Calculated properties

OFR2 gives LaInAl3 (I4mm) a density of states N(E) averaged over approximately EF ± 0.2 eV of 0.515 states/eV per atom.

HSE06 gives Zr2Rh3Si (R-3m) a density of states N(E) averaged over approximately EF ± 0.2 eV of 0.422 states/eV per atom.

vdW-DF predicts that Cu6Y2B (Fm-3m) has a density of states N(E) averaged over approximately EF ± 0.2 eV of 0.668 states/eV per atom.

vdW-DF3-opt2 gives NiCu3La6 (Amm2) (+0.5% axial strain in the [010] direction) (remark: doubtful) a density of states N(E) averaged over approximately EF ± 0.2 eV of 1.098 states/eV per atom.

r2SCAN gives AlVTiN (P-6m2) (in the unit cell of TiTaAlN) a density of states N(E) averaged over approximately EF ± 0.2 eV of 0.693 states/eV per atom.

rVV10 predicts that hexagonal Sb2Te (P-3m1) (+1.5% biaxial strain in the (10-10) plane) has a density of states N(E) averaged over approximately EF ± 0.2 eV of 0.069 states/eV per atom, an elastic strain energy of 2.490 meV per atom and a mean in-plane stress (negative in compression) of 0.758 GPa.

r2SCAN gives Zn2ZrCd (P4/mmm) a density of states N(E) averaged over approximately EF ± 0.2 eV of 0.417 states/eV per atom, a Fermi velocity averaged over the Fermi surface of 6.679 10⁵ m/s, a Drude plasma energy ħω_p averaged over directions of 5.593 eV, an unscreened plasma energy in the basal plane of 5.652 eV, a free-carrier plasma energy in the c direction of 5.475 eV and an orientation-averaged ρλ product of 11.82 10⁻¹⁶ Ω m².

rSCAN predicts that MnAl (Pm-3m) (-0.8% biaxial strain in the (110) plane) has a density of states N(E) averaged over approximately EF ± 0.2 eV of 0.461 states/eV per atom, a Fermi velocity averaged over the Fermi surface of 5.845 10⁵ m/s, a spin polarization near the Fermi level of -48.97 % and a maximum atom-resolved spin moment of 3.474 μ_B. Experiment gives unstrained MnAl (τ, P4/mmm) an ordered moment of 1.94 μB (for Mn).

mBEEF gives IrTa (P4/mmm) (+1.5% axial strain in the [100] direction) a density of states N(E) averaged over approximately EF ± 0.2 eV of 0.689 states/eV per atom, a Fermi velocity averaged over the Fermi surface of 6.665 10⁵ m/s, an elastic strain energy of 3.847 meV per atom and a uniaxial normal stress (compression negative) of 5.396 GPa.

PBEsol predicts that Cr3Si (Pm-3n) (-3.6% biaxial strain in the (110) plane, other dimensions held) has a density of states N(E) averaged over approximately EF ± 0.2 eV of 0.597 states/eV per atom, an elastic strain energy of 63.54 meV per atom and a mean in-plane stress (negative in compression) of -27.77 GPa.

rVV10 gives InPd3Sr2 (R-3m) a density of states N(E) averaged over approximately EF ± 0.2 eV of 0.444 states/eV per atom.

HSE12 predicts that AlGa2In (Pmmm) (remark: doubtful: the k-mesh, or the interpolation on it, may be too coarse) has a density of states N(E) averaged over approximately EF ± 0.2 eV of 0.325 states/eV per atom and a Fermi velocity averaged over the Fermi surface of 10.97 10⁵ m/s.

PBEsol predicts that SnAu2Ba2 (Immm) (+3% biaxial (100) strain at constant perpendicular cell length) has a density of states N(E) averaged over approximately EF ± 0.2 eV of 0.368 states/eV per atom, an elastic strain energy of 15.14 meV per atom and a mean in-plane stress (negative in compression) of 2.588 GPa.

PBEsol gives Pb5C4Ge (Cm) a density of states N(E) averaged over approximately EF ± 0.2 eV of 0.109 states/eV per atom.

PBEsol gives GaY3N (Pm-3m) a density of states N(E) averaged over approximately EF ± 0.2 eV of 0.355 states/eV per atom, a GH of 71.15 GPa, an E_Hill of 171.3 GPa, a single-crystal elastic constant C11 of 208.7 GPa, a single-crystal elastic constant C12 of 40.39 GPa and a single-crystal elastic constant C44 of 63.60 GPa.

rMS-RPBEl gives Pt2NiCuAl2 (R3m) a density of states N(E) averaged over approximately EF ± 0.2 eV of 0.528 states/eV per atom.

r2SCAN gives tin arsenide (P6_3/mmc) a density of states N(E) averaged over approximately EF ± 0.2 eV of 0.199 states/eV per atom and a Fermi velocity averaged over the Fermi surface of 6.865 10⁵ m/s.

r2SCAN predicts that CaLa2Zn (P4/mmm) (+1.6% biaxial strain in the (100) plane) has a density of states N(E) averaged over approximately EF ± 0.2 eV of 1.092 states/eV per atom, a Fermi velocity averaged over the Fermi surface of 2.589 10⁵ m/s, an elastic strain energy of 2.185 meV per atom and a mean in-plane stress (negative in compression) of 0.632 GPa.

WC gives Zr3Al (P-6m2) (in the unit cell of MgZr3) a density of states N(E) averaged over approximately EF ± 0.2 eV of 1.342 states/eV per atom and a Fermi velocity averaged over the Fermi surface of 2.409 10⁵ m/s.

rSCAN gives Sn3Si6C (Imm2) (at 1 GPa) a density of states N(E) averaged over approximately EF ± 0.2 eV of 0.119 states/eV per atom.

PBEsol predicts that cubic perovskite NbCaO3 (Pm-3m) has a density of states N(E) averaged over approximately EF ± 0.2 eV of 0.235 states/eV per atom, a GH of 65.78 GPa, an E_Hill of 177.2 GPa, a single-crystal elastic constant C11 of 391.2 GPa, a single-crystal elastic constant C12 of 93.11 GPa and a single-crystal elastic constant C44 of 35.27 GPa.

optB88-vdW predicts that ZrSc3 (Pmm2) has a density of states N(E) averaged over approximately EF ± 0.2 eV of 1.736 states/eV per atom and a Fermi velocity averaged over the Fermi surface of 1.774 10⁵ m/s.

LDA predicts that CuZrHf (P4/nmm) has a density of states N(E) averaged over approximately EF ± 0.2 eV of 0.634 states/eV per atom.

r2SCAN+D3(BJ)-ATM predicts that NbMo7 (Cmmm) has a density of states N(E) averaged over approximately EF ± 0.2 eV of 0.542 states/eV per atom.